[HSE] cubic diamond (C), substitutional O atom, total spin moment of 0 μB in the 0 charge state and 1 μB in the -1 charge state (remark: the spin is unsure; may be a broken-symmetry spin state; such values missed their lab check): emission width at 0 K (electron capture at charge 0) = 0.14 eV, emission width at 0 K (hole capture at charge -1) = 0.27 eV
[r2SCAN+rVV10] single Zr adatom on the Ag(100) surface: energy change on exchange with a surface atom = -1.203 eV
[PBEsol on r2SCAN geometries] MoSi₂ (I4/mmm), Nb diffusion by exchange with a vacancy, occupying the Mo lattice site, associated with a missing Mo atom (remark: not checked against measurements; a structure wasn't relaxed in its final electronic state; an upper bound; activation energies built on it missed their lab check): migration barrier (within the (001) plane) = 6.24 eV, upper bound on the migration barrier (in all three dimensions) = 9.30 eV, top of the highest hop in which the guest moves (above the lowest guest-vacancy pair) = 5.50 eV
[harmonic transition-state theory on RPBE//rev-vdW-DF2] the reaction TiCpCl3* → Ti(cyclo[CCHCHCHCH])Cl3* + H* on Si-terminated C54-TiSi2(111) precovered with 3.3 (Cp) per nm², 1.82 nm² cell (remark: a lower path may have been missed; may be too fast, as any rise to the separated fragments isn't counted; the reactant is unbound in this method, so this means little): log10 of the forward rate constant in s⁻¹ (200 °C) = -13.8, log10 of the forward rate constant in s⁻¹ (300 °C) = -9.4, log10 of the forward rate constant in s⁻¹ (400 °C) = -6.2
[r2SCAN with HSE06 band edges] ferroelectric LiNbO₃, Ag on the Nb site, growth conditions chosen to minimise the dopant's formation energy, chemical potentials of 0 eV (Ag) and -7.72 eV (Nb) referenced to the elements (remark: not checked against measurements): formation energy with Fermi level at valence band top (charge -1) = 6.94 eV, formation energy with Fermi level at valence band top (charge -2) = 9.00 eV, formation energy with Fermi level at valence band top (charge -3) = 11.59 eV, formation energy with Fermi level at valence band top (charge -4) = 14.73 eV, formation energy with Fermi level in mid gap = 3.97 eV
[RPBE+D4] H diffusion in the Ru bulk (remark: the same calculation in r2SCAN missed its lab check): energy of the substitutional H above the most stable state of H there = 2.82 eV, energy of the interstitial H above the most stable state of H there = 0.00 eV
[r2SCAN with semicore states] amorphous oxide with a metal composition of In:Ga:Zn = 3:2:1, O atom (bonded to 2 In and 2 Ga at 2.00 to 2.28 Å), pristine, quenched model 8 (remark: such values missed their lab check; a learned potential made the glass): quadrupole coupling C_Q of ¹⁷O = -2.58 MHz
[vdW-DF2] acetylacetone (enol) adsorbed on bare TiC(100), coverage 0.82 per nm², intact (remark: the same calculation in r2SCAN+rVV10 missed its lab check; a bond of the surface opens): adsorption energy (negative if bound) = -0.93 eV
[optB88-vdW//rev-vdW-DF2] Al(N(CH3)2)I2 adsorbed on Al/Cu-terminated θ-CuAl2(101) (remark: the same calculation in rev-vdW-DF2 missed its lab check): adsorption energy (negative if bound) = -2.38 eV, formation energy (against Al(s), CH4(g), NH3(g), HI(g) and H2(g)) = -2.97 eV
[HSE] polar orthorhombic (Pca21) HfO₂ with S on 3.12% of the anion sites, σ = 0, Hf₃₂O₆₂S₂ simulation cell, monodomain, direction 1 = longest axis, direction 3 = +P defined from the fluorite structure (remark: not checked against measurements): piezoelectric constant e33 = -1.44 C/m², piezoelectric constant e31 = -1.68 C/m², piezoelectric constant e32 = -1.46 C/m², piezoelectric constant e15 = -0.27 C/m², piezoelectric constant e24 = 0.59 C/m²
[ωB97M-V/SMD//B3LYP-D4] third transition state in the aqueous cleavage of the Ti-O bond of TiF3-OSi(OH)3 (a cluster model of a silicate of Ti) by H3PO4, 3 further explicit waters, etchant at 1 mol/L, a path on which the metal first binds the new group; at this point: Ti-O breaks: intrinsic atomic orbital charge on the central Ti = 1.67 e, intrinsic atomic orbital charge on the leaving O = -0.92 e
[DD-r2SCAN] monoclinic Ga₂O₃, missing O atom next to C on the O site, O sites with 4 Ga ligands, mean bond length 2.01 Å, and 3 Ga ligands, mean bond length 1.87 Å, net spin moment 1 μB when the charge is +3 and 0 μB when it is +2 (remark: one charge is never the lowest (negative U); the pair isn't bound at some charges): transition level above valence band (+3/+2) = 1.93 eV, transition level below conduction band (+3/+2) = 3.61 eV
[transition-state theory with Eckart tunneling on ωB97M-V//ωB97X-D3(BJ)] gas-phase protolysis MoH2(EtCp)2 + HCOOH → MoH2(EtCp)(HCOO) + EtCpH, EtCpH: 1-ethylcyclopentadiene (remark: this method missed its lab check on rates): log10 of the rate constant in cm³ molecule⁻¹ s⁻¹ (100 °C, high-pressure limit) = -35.1, log10 of the rate constant in cm³ molecule⁻¹ s⁻¹ (200 °C, high-pressure limit) = -30.9, log10 of the rate constant in cm³ molecule⁻¹ s⁻¹ (300 °C, high-pressure limit) = -28.1, log10 of the rate constant in cm³ molecule⁻¹ s⁻¹ (400 °C, high-pressure limit) = -26.2
[harmonic transition-state theory on RPBE//rev-vdW-DF2] reaction Al(C2H5)(dmap)* → Al(dmap)* + C2H5* on Al-terminated Ni2Al3(10-11), dmap: 1-dimethylamino-2-propoxide: log10 of the forward rate constant in s⁻¹ (200 °C) = 3.6, log10 of the forward rate constant in s⁻¹ (300 °C) = 5.1, log10 of the forward rate constant in s⁻¹ (400 °C) = 6.3, log10 of the backward rate constant in s⁻¹ (300 °C, per site at unit coverages) = 3.3
[HSE06 on r2SCAN geometries] amorphous In2O3, O atom (bonded to 3 In; 3.11 Å from the defect) at an O vacancy with one H 2.8 Å away (charge -1; as H on metal; the missing O was bonded to 4 In; the metals nearest to the vacant site are In at 1.8 Å, In at 2.1 Å, In at 2.1 Å, In at 2.6 Å and In at 3.7 Å) (remark: such values missed their lab check; a learned potential made the glass; it may ionize in a larger cell; metals trap two of the electrons, and in HSE06 such forms are almost never as stable as charge +1): quadrupole coupling C_Q of ¹⁷O = 6.27 MHz
[r²SCAN] amorphous oxide with a metal composition of In:Ga:Zn = 3:1:1, O atom (bonded to 2 Ga; to 2 In and 1 Ga without the defect; 3.73 Å from the defect) at interstitial H (charge -1; as a hydroxyl; nearest metals Zn at 2.4 Å, Zn at 2.7 Å, In at 2.7 Å, In at 2.9 Å and In at 2.9 Å) (remark: such values missed their lab check; a learned potential made the glass; metals trap two of the electrons, and in HSE06 such forms are almost never as stable as charge +1; includes a lasting rearrangement of the glass): quadrupole coupling C_Q of ¹⁷O = -4.53 MHz, field-gradient asymmetry η = 0.82
[HSE06 (partly with r2SCAN force constants) + T-matrix and Boltzmann transport] wurtzite GaN (P63mc), Si on N's site, neutral, 1 unpaired electron, 1e20 defects/cm³ (remark: the same calculation in r2SCAN missed its lab check; leaves out scattering by the defect's spin or reorientation; the change in the bonds probably reaches beyond the atoms calculated; from a small supercell, whose images affect the defect strongly): lattice thermal conductivity at 300 K (perpendicular to c) = 70.8 W/(m K), lattice thermal conductivity at 300 K (along c) = 80.0 W/(m K)
[HSE06-D3(BJ)//r2SCAN+rVV10] Ge(111) with a single hydrogen atom chemisorbed on each first-layer germanium atom, etch step (*Ge)SiH2Cl + HCl(g) → *GeH + SiH2Cl2(g) (HCl breaking the last Si-Ge back bond), simulation cell of 1.25 nm² (remark: its k-points omit Γ, so the gap may be too wide): lowest unoccupied level of the slab (after the step, with any gaseous product gone, relative to vacuum) = -3.05 eV
[r2SCAN+rVV10] short-circuited W(110)/HfO₂(001)/W(110) capacitor with a polar Pca2_1 film, 8 cation planes thick, bcc W strained to fit the film, abrupt single-domain model, polarization counted from cubic fluorite, polarized from bottom to top, with one O moved from the film's outermost layer into the electrode at the top interface, one per 79 Å², neutral cell, planes counted from the interface that the polarization points away from (remark: not checked against measurements): mean cation Bader charge in cation plane 7 = 2.65 e, mean cation Bader charge in cation plane 8 = 2.20 e
[transition-state theory with Eckart tunneling on ωB97M-V//ωB97X-D3(BJ)] homogeneous gas reaction Al(C₂H₅)₃ + F → Al(CH₃CH)(C₂H₅)₂ + HF (abstraction by F) (remark: in ωB97M-V at 300 °C it's limited by collisions, so only an upper bound; overstated, as the saddle lies below the reactants; the pair may be trapped as a complex): log10 of the reaction probability per collision (100 °C, high-pressure limit) = 0.0, log10 of the reaction probability per collision (200 °C, high-pressure limit) = 0.0, log10 of the reaction probability per collision (300 °C, high-pressure limit) = 0.0, log10 of the reaction probability per collision (400 °C, high-pressure limit) = 0.0
[HISS] Ga_Hf point defect close to the interface of amorphous HfO₂ on amorphous In₃GaZn₂O₈, d = 1.9 Å from interface 1 into a-HfO₂, local coordination 8 × O (remark: one site in one model; shallow levels aren't counted; includes a wider rearrangement of the stack): stable charge with the Fermi level at the VBM of amorphous In3GaZn2O8 = 1 e, stable charge with the Fermi level at the CBM of amorphous In3GaZn2O8 = -1 e
[LAK ΔSCF on r2SCAN geometries] amorphous In-Zn oxide (In:Zn = 5:1), In atom (neighbours O at 2.06, 2.10, 2.14, 2.17 and 2.50 Å; nearest metal In at 3.15 Å; 2.62 Å from the defect) at interstitial H (charge +1; as a hydroxyl; nearest metals Zn at 2.4 Å, In at 2.6 Å, In at 2.7 Å, In at 3.0 Å and In at 3.1 Å) (remark: not checked against measurements; a learned potential made the glass; without the cell's charged background, about 0.2 eV higher per unit of positive charge): core-level In 3d binding-energy shift (relative to its element's mean in the defect-free film) = 0.19 eV
[DLPNO-CCSD(T)/CBS//B3LYP-D4 plus ωB97M-V/SMD solvation] HF₂⁻-induced cleavage of the Si-C bond of Si(OH)₃-C₂H₅ in water (cluster model of an as-deposited or plasma-treated low-k film), explicit solvation by 3 further H2O, 1 mol dm⁻³ etchant, by an associative mechanism (remark: this method missed its lab check): Gibbs energy of the reactant complex relative to the separated reactants (25 °C) = 11.4 kJ/mol, Gibbs energy of the first transition state relative to the separated reactants (Si-F forms, 25 °C) = 67.4 kJ/mol, Gibbs energy of the intermediate relative to the separated reactants (adduct, 25 °C) = 49.0 kJ/mol, Gibbs energy of the second transition state relative to the separated reactants (Si-C breaks and H transfer, 25 °C) = 162.5 kJ/mol, Gibbs energy of the product complex relative to the separated reactants (25 °C) = -101.5 kJ/mol
[r2SCAN+rVV10] amorphous phase of TiO₂, reaction Ti-O + H2S → Ti-SH + H-O of one molecule with one Ti-O bond, at the transition state for one representative 1.96 Å Ti–O bond, attacked Ti coordinated by 6 O, leaving O by 3 Ti at 99° and 102° to that bond (remark: a learned potential made the glass; other bonds change too; the attacked bond doesn't fully break): imaginary wavenumber with the rest of the glass held still = 435 cm-1, distance from the attacked Ti to the leaving O = 2.07 Å, distance from the attacked Ti to the molecule's S = 2.66 Å, distance from the molecule's S to the transferred H = 1.46 Å, distance from the leaving O to the transferred H = 1.33 Å